We ran DFT-r2SCAN on a (10-11)-oriented surface of P3-type NaVS<sub>2</sub> (S termination above V) and found that its workfunction is 5.1 eV.
We ran DFT-HSE06 on a random alloy of RuSi0.109Ge0.891 (P213) and found that its theoretical band gap is 0.6 eV.
When a P<sub>S</sub> center in zincblende magnesium monosulfide is calculated with r2SCAN with HSE06 band edges, the (1+/0) donor level above the valence band is 1.15 eV, the (1+/0) donor level below the conduction band is 3.38 eV, the (0/1−) acceptor level above the valence band is 2.15 eV and the (0/1−) acceptor level below the conduction band is 2.37 eV.
We ran r2SCAN+rVV10 with HSE06 band edges on a Sn<sub>Bi</sub> center in Bi<sub>2</sub>OS<sub>2</sub> (P4/nmm) (2c position, (x, y, z) = (0.25, 0.25, 0.63), growth chemical potentials minimizing the defect's E<sub>form</sub>) and found that its defect formation energy E^f for a mid-gap Fermi level is 1.26 eV.
When the (011) surface of Ta3B4 (Immm) (ending in B over B and B and, on the other side, ending in Ta over Ta and Ta) is calculated with DFT-r2SCAN, the averaged surface energy E<sub>surf</sub> is 3.70 J/m² and the mean tensile surface stress τ (in-plane average) is 3.0 N/m.
We ran r2SCAN with HSE06 band edges on a Ni<sub>Ga</sub> center in luzonite-type In<sub>0.25</sub>Ga<sub>0.75</sub>P and found that its FWHM at 300 K of the luminescence from hole capture by a centre of charge -2 is 0.25 eV.
When a (100)-oriented surface of KNOF<sub>2</sub> (Pnma) (2 F termination above K, from the bulk band edges) is calculated with DFT-HSE06, the conduction band minimum below the vacuum level is 3.2 eV.
When HfBi<sub>2</sub> (Fmmm) is calculated with r2SCAN+rVV10, the exfoliation energy (E<sub>exf</sub>) is 28.0 meV Å⁻², the E<sub>exfoliation</sub> is 99 meV per atom, the Fermi-level DOS of the isolated layer is 0.46 per eV per atom, the monolayer WF is 4.23 eV and the layer thickness d (between outermost atomic centres) is 4.48 Å.
When a (110)-oriented surface of tetragonal Ni<sub>12</sub>P<sub>5</sub> (Ni termination above P) is calculated with DFT-r2SCAN, the Δz of surface Ni (positive away from the slab center) is -0.16 Å.
We ran DFT-HSE06 on a nearest-neighbor Te<sub>As</sub>–V<sub>Ga</sub> pair in gallium monoarsenide (remark: v_Ga can rearrange into a lower defect) and found that its binding energy for E<sub>F</sub> at the VBM (isolated defects minus complex) is 0.71 eV, its binding energy for E<sub>F</sub> at midgap (isolated defects minus complex) is 1.41 eV, its binding energy for E<sub>F</sub> at the CBM (isolated defects minus complex) is 1.43 eV and its binding energy for neutral defects (isolated defects minus complex) is 2.06 eV.
We ran DFT-HSE06 on a (110)-oriented surface of Cu<sub>2</sub>In<sub>2</sub>Se<sub>3</sub>S (C2) (Cu termination above Se, from the bulk band edges) and found that its conduction band minimum below the vacuum level is 4.7 eV.
When substitutional Tb on the La site in La3ZnAlS7 (P63) (in the growth environment that most promotes this defect) is calculated with r2SCAN with HSE06 band edges (remark: further charges may be stable), the defect formation energy at the valence band maximum (q = +2) is 0.83 eV and the defect formation energy at the valence band maximum (q = 0) is 0.43 eV.
When tungsten interstitial migration in 3C-carborundum (q=+1, unpaired electrons: 1) is calculated with DFT-r2SCAN (remark: this method missed its lab check), the energy barrier for migration in three dimensions is 1.46 eV.
We ran DFT-r2SCAN on a (100)-oriented surface of Heusler Co<sub>2</sub>TiSi (a half-occupied layer of Co termination above TiSi) and found that its local moment on the cobalt atoms nearest the surface is 1.10 μ_B.
We ran DFT-HSE06 on a (100)-oriented surface of Na<sub>4</sub>P<sub>4</sub>O<sub>8</sub>N<sub>4</sub>H<sub>4</sub>·2H<sub>2</sub>O (C2/c) (a half-occupied layer of Na<sub>2</sub>H<sub>2</sub> termination above O, from the bulk band edges) and found that its conduction band minimum below the vacuum level is -0.9 eV.
When a self-trapped hole in Sr2AlNbO6 (Fm-3m) is calculated with DFT-r2SCAN, the E<sub>trap</sub> is 0.22 eV, the level energy relative to the VBM (E − E<sub>VBM</sub>) is 1.02 eV and the lattice deformation energy is 0.80 eV.
When a N<sub>S</sub> center in wurtzite-stannite CZGeS (Pmn2<sub>1</sub>) (Wyck. 2a, frac. coords. 0 0.68 0.36, most defect-favoring growth limit) is calculated with r2SCAN with HSE06 band edges (remark: further charges may be stable), the defect formation energy at the valence band maximum (q = 0) is 2.60 eV and the defect formation energy at the valence band maximum (q = -1) is 3.13 eV.
When a Nb<sub>W</sub> center in tungstyl chloride (Pmc2<sub>1</sub>) is calculated with DFT-HSE06, the (1+/1−) transition level above the valence band is 1.33 eV and the (1+/1−) transition level below the conduction band is 1.86 eV.
When the (001) surface of Zn2Sn2SbAs3 (C2) (ending in half a plane of Sb over Zn) is calculated with r2SCAN+rVV10, the theoretical surface band gap is 0.17 eV.
When a random alloy of Ni1.75Mg0.25V2O7 (P21/c) is calculated with r2SCAN+U, the average magnitude of the local Ni spin moment (atomic spheres) is 1.68 μ_B.
We ran DFT-HSE06 on a Ta<sub>Zr</sub> center in monoclinic zirconium(IV) oxide (P2<sub>1</sub>/c) and found that its total magnetic moment in charge state +1 is 0 μ_B and its total magnetic moment in charge state 0 is 1 μ_B.
When a (001)-oriented surface of Sc<sub>6</sub>MgIn (P4/mmm) (2 Sc termination above ScMg) is calculated with DFT-r2SCAN, the workfunction is 3.3 eV.
When a Re<sub>W</sub> center in 3R-tungsten(IV) selenide (R3m) is calculated with r2SCAN+rVV10 with HSE06 band edges, the no. of unpaired e⁻ (charge +1) is 0.00 and the no. of unpaired e⁻ (charge 0) is 1.
We ran DFT-r2SCAN on a (100)-oriented surface of Sr<sub>2</sub>WO<sub>5</sub> (Pnma) (2 O termination above Sr (out of SrW), O, W (out of SrW) and O) and found that its energy of occupied surface states above the valence band maximum is 0.14 eV and its directionally averaged tensile surface stress is 0.2 N/m.